## niobium dioxide (P21/c)
r²SCAN results
density: 5.89 g/cm^3
signed distance to the hull of all other phases (positive above): 10 meV atom⁻¹
cohesive energy: 6.82 eV/atom
experiment: NbO2 (I41/a): density 5.9 g/cm³ (X-ray); NbO2 (tetragonal, I41/a): cohesive energy 6.9272 eV per atom (0 K)

## Ba2MgUO6 (Fm-3m)
r²SCAN results
density: 7.12 g/cm^3
signed distance to the hull of all other phases (positive above): -18 meV atom⁻¹
cohesive energy: 6.14 eV/atom

## Ni10CuZn7TlTe2 (I4mm)
r²SCAN results
density: 8.71 g/cm^3
cohesive energy: 3.40 eV/atom
density of states at the Fermi level: 0.494 per eV per atom

## Ni2PtSe4 (R-3m)
r²SCAN results
density: 7.86 g/cm^3
signed distance to the hull of all other phases (positive above): 89 meV atom⁻¹
cohesive energy: 3.89 eV/atom
density of states at the Fermi level: 0.42 per eV per atom

## Gd2Pt2O7 (Fd-3m)
BEEF-vdW results
density: 9.60 g/cm^3
signed distance to the hull of all other phases (positive above): -133 meV atom⁻¹

## KGaGe4Se10 (I-4)
r²SCAN+rVV10 results
density: 3.52 g/cm^3
signed distance to the hull of all other phases (positive above): 60 meV atom⁻¹
cohesive energy: 3.40 eV/atom

## silicon carbide (P42/mnm)
r²SCAN results
density: 3.09 g/cm^3
signed distance to the hull of all other phases (positive above): 84 meV atom⁻¹
cohesive energy: 6.36 eV/atom
experiment: SiC (phase not stated): density 3200 kg/m³ (filament), cohesive energy 6.34 eV per atom (bulk 3D crystal)

## Ir3Au2B2 (P63/mmc)
r²SCAN results
density: 17.88 g/cm^3
signed distance to the hull of all other phases (positive above): 78 meV atom⁻¹
cohesive energy: 5.90 eV/atom
density of states at the Fermi level: 0.44 per eV per atom

## KSr15Ir8Ta8O48 (R3)
r²SCAN results
density: 8.41 g/cm^3
signed distance to the hull of all other phases (positive above): 11 meV atom⁻¹
cohesive energy: 6.20 eV/atom
density of states at the Fermi level: 0.24 per eV per atom

## BaSrMgMoO6 (F-43m)
r²SCAN results
density: 5.72 g/cm^3
signed distance to the hull of all other phases (positive above): 10 meV atom⁻¹
cohesive energy: 5.71 eV/atom

## Al12Zr35N25 (C2/m)
GGA-PBEsol results
density: 6.39 g/cm^3
signed distance to the hull of all other phases (positive above): 14 meV atom⁻¹
density of states at the Fermi level: 0.25 per eV per atom

## NiAl4GeO9 (Cc)
r²SCAN+U results
density: 4.80 g/cm^3
signed distance to the hull of all other phases (positive above): 44 meV atom⁻¹

## Al5C3N (P63/mmc)
r²SCAN results
density: 3.08 g/cm^3
signed distance to the hull of all other phases (positive above): 47 meV atom⁻¹
cohesive energy: 5.55 eV/atom
experiment: Al5C3N (P63mc): density 3.039 g/cm³ (X-ray density, X-ray diffraction)

## Nb2N (P-3m1)
r²SCAN results
density: 8.08 g/cm^3
cohesive energy: 6.80 eV/atom
density of states at the Fermi level: 0.398 per eV per atom
experiment: Nb2N (hexagonal, P63/mmc): density 8.33 g/cm³

## Tc6Ni3Pd5 (P-6)
r²SCAN results
density: 11.27 g/cm^3
signed distance to the hull of all other phases (positive above): 48 meV atom⁻¹
cohesive energy: 5.18 eV/atom
density of states at the Fermi level: 0.61 per eV per atom

## bismuth scandate (R3c)
r²SCAN results
density: 7.27 g/cm^3
signed distance to the hull of all other phases (positive above): 27 meV atom⁻¹
cohesive energy: 5.51 eV/atom

## dinickel boride (Cmce)
r²SCAN results
density: 7.92 g/cm^3
signed distance to the hull of all other phases (positive above): 60 meV atom⁻¹
cohesive energy: 5.39 eV/atom
density of states at the Fermi level: 0.26 per eV per atom
experiment: Ni2B (I4/mcm): density 7.9 g/cm³ (298 K)

## HeLa8N8 (F-43m)
r²SCAN results
density: 6.70 g/cm^3
cohesive energy: 5.46 eV/atom

## HgGa2O4 (Pnma)
r²SCAN results
density: 8.07 g/cm^3
signed distance to the hull of all other phases (positive above): 30 meV atom⁻¹
cohesive energy: 4.04 eV/atom

## Lu2Mn3O7 (Pnnm)
r²SCAN results
density: 7.18 g/cm^3
signed distance to the hull of all other phases (positive above): 12 meV atom⁻¹
cohesive energy: 6.01 eV/atom

## V2O4(SeO3) (P212121)
r²SCAN results
density: 2.95 g/cm^3
signed distance to the hull of all other phases (positive above): 54 meV atom⁻¹
cohesive energy: 5.08 eV/atom

## calcium hexafluorosilicate (P63/m)
r²SCAN results
density: 2.91 g/cm^3
cohesive energy: 5.26 eV/atom
experiment: CaSiF6 (phase not stated): density 2.66 g/cm³ (291 K)

## Ba2PtAu2 (C2/m)
r²SCAN results
density: 10.05 g/cm^3
signed distance to the hull of all other phases (positive above): 75 meV atom⁻¹
cohesive energy: 4.09 eV/atom
density of states at the Fermi level: 0.39 per eV per atom

## CdI2-type magnesium chloride
r²SCAN+rVV10 results
density: 2.40 g/cm^3
cohesive energy: 3.69 eV/atom
experiment: MgCl2 (R-3m): cohesive energy 247 kcal/mol (total bonding energy per mole of formula units); MgCl2 (hexagonal, R-3m): density 2.325 g/cm³ (observed)

## Sr4YO4N (I4/m)
r²SCAN results
density: 5.15 g/cm^3
signed distance to the hull of all other phases (positive above): 77 meV atom⁻¹
cohesive energy: 5.44 eV/atom

## K2YPd5As2 (I4/mmm)
r²SCAN results
density: 6.61 g/cm^3
signed distance to the hull of all other phases (positive above): -1 meV atom⁻¹
cohesive energy: 3.90 eV/atom
density of states at the Fermi level: 0.53 per eV per atom

## BaNiC2 (I-4m2)
GGA-PBEsol results
density: 4.52 g/cm^3
signed distance to the hull of all other phases (positive above): 152 meV atom⁻¹

## Hf3Zr2TiC4N2 (P21/m)
GGA-PBEsol results
density: 9.91 g/cm^3
signed distance to the hull of all other phases (positive above): 38 meV atom⁻¹
density of states at the Fermi level: 0.23 per eV per atom

## Zr6Pb3C4 (R3m)
r²SCAN results
density: 8.47 g/cm^3
signed distance to the hull of all other phases (positive above): 50 meV atom⁻¹
cohesive energy: 6.40 eV/atom
density of states at the Fermi level: 0.32 per eV per atom

## Ni16Be8Si8H (Immm), spin polarisation off
r²SCAN results
density: 6.48 g/cm^3
cohesive energy: 4.84 eV/atom
density of states at the Fermi level: 0.368 per eV per atom

## Co3Si (P63/mmc)
r²SCAN results
density: 8.03 g/cm^3
signed distance to the hull of all other phases (positive above): 96 meV atom⁻¹
cohesive energy: 4.86 eV/atom
density of states at the Fermi level: 0.57 per eV per atom

## Si2O(BO3)2 (Cm)
r²SCAN+rVV10 results
density: 1.75 g/cm^3
signed distance to the hull of all other phases (positive above): 62 meV atom⁻¹
cohesive energy: 6.58 eV/atom